TiCl$_{4}$(ad) + H(ad) → TiCl$_{3}$(ad) + HCl(ad) on TiSi$_{2}$(021) (C49 phase, Si termination, a < c < b); harmonic transition-state theory on optB88-vdW//rev-vdW-DF2 (remark: the same calculation in rev-vdW-DF2 missed its lab check on barriers; the path may rise further; only an estimate, as no saddle converged); log10 k$_{fwd}$ (s⁻¹ per site, unit coverages) at 200 °C 6.4; log10 k$_{fwd}$ (s⁻¹ per site, unit coverages) at 300 °C 7.5; log10 k$_{fwd}$ (s⁻¹ per site, unit coverages) at 400 °C 8.2
a-Ga-Zn-O (cation ratio Ga:Zn = 5:1), Ga atom (bonded to 5 O; 3.20 Å from the defect) at interstitial H (charge -1; as H on metal; nearest metals Ga at 1.5 Å, Ga at 1.8 Å, Ga at 3.0 Å, Ga at 3.1 Å and Ga at 3.2 Å); HSE06 on r²SCAN geometries (remark: such values missed their lab check; a learned potential made the glass; usually not the lowest form at this charge); C_Q (e²qQ/h) of ⁷¹Ga 16.8 MHz
gas-phase reaction La(iBu)3 → LaH(iBu)2 + Me2C=CH2; PBE0-D3(BJ) (remark: not checked against measurements); ΔH$_{rxn}$ at 298 K 115.9 kJ mol⁻¹; reaction entropy ΔS$_{r}$ (298 K, 1 bar) 190 J/(mol K)
splitting of SiI$_{2}$CH$_{3}$* into CH$_{3}$* and SiI$_{2}$* on the tetragonal MoSi$_{2}$(112) surface with silicon as the outermost layer; rev-vdW-DF2 (remark: this method missed its lab check; only an estimate, as no saddle converged); activation energy from the adsorbed reactant 1.01 eV